{"compound": "In2GaAlN4", "space_group": "Pm", "method": "PBE", "transverse speed of sound in a polycrystal [km/s]": 3.584, "elastic Debye temperature [K]": 500.2}
{"compound": "Hf3ZrSi4S4", "space_group": "I4mm", "method": "PET-MAD-S 1.6+D3(BJ) (machine-learned potential)", "transverse speed of sound in a polycrystal [km/s]": 3.547, "elastic Debye temperature [K]": 459.8}
{"compound": "Mn2Fe5Co", "space_group": "C2/m", "method": "PET-OMat-S (machine-learned potential)", "transverse speed of sound in a polycrystal [km/s]": 3.175, "elastic Debye temperature [K]": 468.5}
{"compound": "Mo3Al3Si2Ge", "space_group": "C2", "method": "PET-OMat-S (machine-learned potential)", "transverse speed of sound in a polycrystal [km/s]": 4.020, "elastic Debye temperature [K]": 542.6}
{"compound": "Cd2HgZn2Te5", "space_group": "Cm", "method": "Stillinger-Weber (force field)", "transverse speed of sound in a polycrystal [km/s]": 1.758, "elastic Debye temperature [K]": 185.4}
{"compound": "GaAl3B2N6", "space_group": "Cm", "method": "PBE", "transverse speed of sound in a polycrystal [km/s]": 5.718, "elastic Debye temperature [K]": 905.0}
{"compound": "Ca2Zr2SO5", "space_group": "Pmn21", "method": "SevenNet-l3i5 (machine-learned potential)", "transverse speed of sound in a polycrystal [km/s]": 3.788, "elastic Debye temperature [K]": 510.6}
{"compound": "In2Ga2AlP4As", "space_group": "Cm", "method": "GFN1-xTB (tight binding)", "transverse speed of sound in a polycrystal [km/s]": 2.746, "elastic Debye temperature [K]": 319.0}
{"compound": "ordered PtAl0.25Ga1.75", "space_group": "P-43m", "method": "MACE-MPA-0 (machine-learned potential)", "transverse speed of sound in a polycrystal [km/s]": 1.344, "elastic Debye temperature [K]": 173.2}
{"compound": "ordered GaSb0.25P0.75", "space_group": "P-43m", "method": "PET-OMat-S (machine-learned potential)", "transverse speed of sound in a polycrystal [km/s]": 3.027, "elastic Debye temperature [K]": 351.2}
{"compound": "IrRu3Se8", "space_group": "R-3", "method": "MACE-MPA-0 (machine-learned potential)", "transverse speed of sound in a polycrystal [km/s]": 3.460, "elastic Debye temperature [K]": 434.6}
{"compound": "Y3LuN4", "space_group": "Pm-3m", "method": "PET-MAD-S 1.6 (machine-learned potential)", "transverse speed of sound in a polycrystal [km/s]": 4.211, "elastic Debye temperature [K]": 567.2}
{"compound": "Nb6AlIr", "space_group": "Pm-3", "method": "PET-OMat-S (machine-learned potential)", "transverse speed of sound in a polycrystal [km/s]": 2.911, "elastic Debye temperature [K]": 373.2}
{"compound": "KYSO", "space_group": "P2/m", "method": "PBEsol", "transverse speed of sound in a polycrystal [km/s]": 3.330, "elastic Debye temperature [K]": 394.1}
{"compound": "Hf2ZrC2N", "space_group": "P2/m", "method": "PET-OMat-S (machine-learned potential)", "transverse speed of sound in a polycrystal [km/s]": 3.968, "elastic Debye temperature [K]": 563.7}
{"compound": "W4TaMo3", "space_group": "Pm", "method": "EAM (force field)", "transverse speed of sound in a polycrystal [km/s]": 2.789, "elastic Debye temperature [K]": 362.5}
{"compound": "Zn6WTeN8", "space_group": "Pm", "method": "PET-OMat-S (machine-learned potential)", "transverse speed of sound in a polycrystal [km/s]": 3.136, "elastic Debye temperature [K]": 445.3}
{"compound": "ordered Ba0.75Sr0.25", "space_group": "Fm-3m", "method": "PBEsol", "transverse speed of sound in a polycrystal [km/s]": 1.291, "elastic Debye temperature [K]": 111.2}
{"compound": "Cu2AlBSe4", "space_group": "I-4", "method": "PET-OMat-S (machine-learned potential)", "transverse speed of sound in a polycrystal [km/s]": 2.667, "elastic Debye temperature [K]": 328.2}
{"compound": "ordered In0.75Ga0.25P", "space_group": "P-43m", "method": "PET-MAD-S 1.6+D3(BJ) (machine-learned potential)", "transverse speed of sound in a polycrystal [km/s]": 2.754, "elastic Debye temperature [K]": 317.2}
{"compound": "TiGeSi2N4O2", "space_group": "P1", "method": "PBE", "transverse speed of sound in a polycrystal [km/s]": 4.301, "elastic Debye temperature [K]": 592.8}
{"compound": "LuSc5Ta2O14", "space_group": "C2", "method": "MACE-MPA-0 (machine-learned potential)", "transverse speed of sound in a polycrystal [km/s]": 3.632, "elastic Debye temperature [K]": 525.1}
{"compound": "Al6NP2As3", "space_group": "Cm", "method": "PET-MAD-S 1.6 (machine-learned potential)", "transverse speed of sound in a polycrystal [km/s]": 3.840, "elastic Debye temperature [K]": 470.8}
{"compound": "Rb2TaNbO6", "space_group": "I4mm", "method": "SevenNet-l3i5+D3(BJ) (machine-learned potential)", "transverse speed of sound in a polycrystal [km/s]": 2.366, "elastic Debye temperature [K]": 307.5}
{"compound": "CaMg2Ni3H9", "space_group": "P-3m1", "method": "MACE-MPA-0 (machine-learned potential)", "transverse speed of sound in a polycrystal [km/s]": 3.311, "elastic Debye temperature [K]": 552.5}
{"compound": "Sc3SN2", "space_group": "Immm", "method": "MACE-MPA-0 (machine-learned potential)", "transverse speed of sound in a polycrystal [km/s]": 5.077, "elastic Debye temperature [K]": 705.3}
{"compound": "MgCdAl3InS8", "space_group": "R3m", "method": "PET-OMAD-S (machine-learned potential)", "transverse speed of sound in a polycrystal [km/s]": 2.960, "elastic Debye temperature [K]": 365.1}
{"compound": "Na3LiNb4O12", "space_group": "R3", "method": "SevenNet-l3i5 (machine-learned potential)", "transverse speed of sound in a polycrystal [km/s]": 2.464, "elastic Debye temperature [K]": 357.8}
{"compound": "Ti3AlCrN5", "space_group": "Cm", "method": "PET-OMat-S (machine-learned potential)", "transverse speed of sound in a polycrystal [km/s]": 5.288, "elastic Debye temperature [K]": 834.5}
{"compound": "Hf4TiSnSi2O16", "space_group": "P-4m2", "method": "LDA", "transverse speed of sound in a polycrystal [km/s]": 3.159, "elastic Debye temperature [K]": 471.0}
{"compound": "La4Al3FeO12", "space_group": "Im-3m", "method": "PET-OMat-S (machine-learned potential)", "transverse speed of sound in a polycrystal [km/s]": 4.216, "elastic Debye temperature [K]": 622.3}
{"compound": "Cd4ZnSeS4", "space_group": "Cm", "method": "PET-OMAD-S (machine-learned potential)", "transverse speed of sound in a polycrystal [km/s]": 1.953, "elastic Debye temperature [K]": 226.5}